{"formula": "bare Ru(0001) slab", "case": "surface Ru atom (bonded to 9 Ru; level with the surface's top heavy atom; one of 16 alike)", "xc": "r2SCAN+rVV10", "shortest Ru–Ru bond length [Å]": 2.57, "max. Ru-Ru bond distance [Å]": 2.70}